Crystal & System & Theory & Remark & Lower limit of log10 of the uptake rate on Ru(0001) over that on HfO2 (150 °C) & Upper limit of log10 of the uptake rate on Ru(0001) over that on HfO2 (150 °C) \\
\hline
pristine Ru(0001) compared to a-HfO$_2$ with a surface OH density of 6.7 per nm² & initial uptake of tetrakis(tert-butoxo)hafnium after the inhibitor acetylacetone (enol) (100 Pa; a layer with a one-molecule gap in each cell wherever it stays), at 10 Pa precursor & transition-state theory on r²SCAN+rVV10 (no better than guessing on published processes) & this method missed its lab check on sticking probabilities; first steps on ideal surfaces, not a film's selectivity; one patch of a glass that a learned potential made; the limits are for a further step that takes 1 s or no time; this approach missed its lab check on selectivity; uptake on HfO2 is rough; uptake on Ru(0001) may be too high & 21.3 & 22.5 \\